Within HISS, Ag on Sn's site in rutile SnO2 (P42/mnm) (net spin 2 μB at charge -1 and 1 μB at charge -2) is found to have a ΔQ in the one-dimensional configuration coordinate diagram (-1/-2) of 1.54 amu^½ Å and a ΔR<sub>max</sub> between charge states -1 and -2 of 0.19 Å.

A Be<sub>Ga</sub>-V<sub>Ga</sub> pair in GaN (net spin 2 μB at charge +2 and 1 μB at charge +1) was studied in HISS (remark: the same atoms are lower as another defect), where its ΔQ in the one-dimensional configuration coordinate diagram (+2/+1) equals 1.95 amu^½ Å and its ΔR<sub>max</sub> between charge states +2 and +1 equals 0.16 Å.